First-principles data

[DFT-r2SCAN] N₄Ti₃Zr in R3̄m: theoretical density = 5.96 g/cm³, signed distance to the hull of all other phases (positive above) = 46 meV per atom, cohesive energy (E_coh) = 6.76 eV/atom, density of states at the Fermi energy = 0.40 per eV per atom
[r²SCAN+rVV10] Ga₂Mo in Cmcm, (151)-oriented surface: work function φ = 4.55 eV